Computed values

## Co₄WHf₅ [P4/mmm, no. 123]
DFT-HSE06 results
formation energy: -0.39 eV/atom

## Hf4Se5S3 [Pm], Pm order with 54% unlike pairs
rVV10 results
volume: 25.0 Å³/atom

## Hg3ZnS2Se2 [Cmm2], -1% uniaxial strain along [100]
DFT-PBEsol results
energy relative to the unstrained cell: 0.444 meV/atom
uniaxial stress, positive in tension: -0.489 GPa

## YbI2 [Pnma], on the lattice of EuI2
DD-r2SCANH results
remark: 4f levels left out
computed band gap: 5.30 eV

## PtSn₂Zr₂Se₁₀ [P3m1, no. 156]
rev-vdW-DF2 results
volume: 24.7 Å³/atom

## ordered Cd₀.₂Hg₀.₈S [I-4, no. 82]
DFT-HSE06 results
formation energy: -0.32 eV/atom

## Na2SiAsP [Ima2]
PET-OMAD-S (machine-learned potential) results
remark: without LO-TO splitting
highest zone-center phonon frequency: 474 cm-1

## HfSn₃SSe₇ [Cm, no. 8]
SevenNet-0 (machine-learned potential) results
remark: doubtful: it includes the strain energy of another functional's geometry
formation energy: -0.62 eV/atom